- amorphous Ga-Zn oxide (Ga:Zn = 1:2), O atom (neighbours Ga at 1.78 Å (which has 3 O), Zn at 1.94 Å (4 O), Zn at 2.05 Å (4 O); 2.56 Å from the defect) at an O vacancy (charge +2; the missing O was bonded to 1 Ga and 2 Zn; nearest metals Zn at 2.1 Å, Zn at 2.1 Å, Ga at 2.5 Å, Zn at 2.9 Å and Zn at 3.3 Å): HSE06 on r²SCAN geometries (remark: such values missed their lab check; a learned potential made the glass; includes a lasting rearrangement of the glass) quadrupole coupling C_Q of ¹⁷O 3.86 MHz, field-gradient asymmetry η 0.54
- H-covered AlN(0001)-2×2 with N adatoms, neutral Sb atom on N's site, A_cell = 1.00 nm²: rev-vdW-DF2//r²SCAN+rVV10 (remark: r2SCAN+rVV10 missed its lab check; includes a rearrangement of the surface) segregation energy from the sixth atomic layer to an adatom's place (negative if favourable) -7.45 eV, segregation energy from the sixth atomic layer to the second atomic layer (negative if favourable) -7.36 eV, segregation energy from the sixth atomic layer to the fourth atomic layer (negative if favourable) -0.70 eV
- Zn2SiO4 with an amorphous structure, reaction Si-O + HCl → Si-Cl + H-O of one molecule with one Si-O bond, one typical bond, r(Si–O) = 1.63 Å, CN(attacked Si) = 4 O, CN(leaving O) = 1 Si + 2 Zn, θ at O = 122°, 129° relative to the bond: PBE0-D3(BJ) on r²SCAN+rVV10 geometries (remark: a learned potential made the glass) calculated gap of the cell at Γ (before the molecule comes) 4.85 eV
- α-cristobalite SiO2(101) slab with 4.9 single Si–OH groups per square nanometer of surface, reaction O-Zr(MeCp)2(OMe)* + NH3 → O-Zr(MeCp)2(NH2)* + MeOH (co-reactant's ligand exchange; following O-H* + Zr(MeCp)2Me(OMe) → O-Zr(MeCp)2(OMe)* + CH4; the grafted Zr is bonded to one O of the surface), A_cell = 1.63 nm²: r²SCAN+rVV10 highest occupied level of the slab (before the step, relative to vacuum) -5.47 eV, lowest unoccupied level of the slab (before the step, relative to vacuum) -1.69 eV, highest occupied level of the slab (after the step, with any gaseous product gone, relative to vacuum) -5.58 eV, lowest unoccupied level of the slab (after the step, with any gaseous product gone, relative to vacuum) -1.38 eV
- amorphous 3:1:2 indium-gallium-zinc oxide, hydroxyl's H at interstitial H (charge +1): LAK on r²SCAN geometries (remark: such values missed their lab check, which had only other elements; a learned potential made the glass; some sites aren't minima in HSE06; some sites include a lasting rearrangement of the glass) size of the quadrupole coupling C_Q of ²H (mean over 29 sites) 0.239 MHz, size of the quadrupole coupling C_Q of ²H (lowest of 29 sites) 0.099 MHz, size of the quadrupole coupling C_Q of ²H (highest of 29 sites) 0.306 MHz, scatter (1σ) of the size of the quadrupole coupling C_Q of ²H (over 29 sites) 0.050 MHz, size of the quadrupole coupling C_Q of ²H (mean over the 9 sites where its O is bonded to 2 In and 1 Zn) 0.237 MHz
- orthorhombic (Pca2_1) ZrO2(001) ferroelectric capacitor with Ti-terminated TiN(111) electrodes at zero bias, 8 cation planes thick, rock-salt TiN strained to fit the film, abrupt single-domain model, polarization counted from cubic fluorite, with 1 O removed for each outermost cation at its top interface, polarized away from the top interface: spin-polarized r²SCAN+rVV10 on geometries relaxed without spin (remark: the same calculation in HSE06 missed its lab check; a band edge is near the Fermi level in r2SCAN+rVV10, so carriers may spill into the film; electrons in the film probably pin an interface's barrier) electron barrier (interface that the polarization points away from) 1.09 eV, electron barrier (interface that the polarization points toward) 0.27 eV, hole barrier (interface that the polarization points away from) 3.35 eV, hole barrier (interface that the polarization points toward) 4.16 eV
- MoCl5 adsorbed on (112)-oriented, Si-terminated tetragonal MoSi2 after prior adsorption of 6.5 Cl atoms/nm², slab cell with a surface area of 1.24 nm²: r²SCAN+rVV10//rev-vdW-DF2 (remark: the same calculation in rev-vdW-DF2 missed its lab check on clean surfaces; the surface itself rearranges; the layer rearranges into a higher form than its reference, and a lower one may exist; an adsorbed state may be short-lived; may include a further rebuilding of the surface) adsorption energy (negative if bound) -1.60 eV
- gaseous MoCp2(NH2)2, name: diamidobis(cyclopentadienyl)molybdenum: binary-encounter-Bethe (BEB) theory on G0W0 levels//ωB97X-D3(BJ) (remark: not checked against measurements) electron-impact ionization rate coefficient (Maxwellian electrons, kT = 2 eV) 3.1e-15 m³/s, electron-impact ionization rate coefficient (Maxwellian electrons, kT = 3 eV) 1.6e-14 m³/s, electron-impact ionization rate coefficient (Maxwellian electrons, kT = 5 eV) 7.4e-14 m³/s, electron-impact ionization rate coefficient (Maxwellian electrons, kT = 10 eV) 3.1e-13 m³/s